DFT results

According to r2SCAN, CuAg2Zn9 (space group P-1) has a minimum Cu–Zn interatomic distance of 2.47 Å, a nearest-neighbour Zn–Zn distance of 2.51 Å and a minimum Ag–Zn interatomic distance of 2.68 Å.